DFT results

formula  symmetry  system  experimental value  theory  result
4H-zinc sulphide  -  (21-30) surface plane, terminated by a half-occupied layer of Zn2S2, with ZnS beneath, from the bulk band edges  ZnS (phase not stated): electron affinity 3.9 eV (300 K)  r2SCAN  electron affinity 3.6 eV
alpha-AlF3  R-3c  interstitial F  -  HSE06  zero phonon line (electron capture at charge 0) 6.00 eV; relaxation energy (electron capture at charge 0) 2.59 eV; mean phonon energy (electron capture at charge 0) 51 meV; lower bound on the Huang Rhys factor (electron capture at charge 0) 50.3; classical barrier to nonradiative capture (electron capture at charge 0) 1.13 eV; emission peak if radiative (electron capture at charge 0) 3.42 eV
Ca3WO6  P21/c  (001) surface, ending in O over Ca, from the bulk band edges  -  r2SCAN  ionization energy 5.3 eV
Cu2SiSe3  Cc  (001) surface, ending in half a plane of Se over 2 Cu, from the bulk band edges  -  r2SCAN  ionization energy 5.8 eV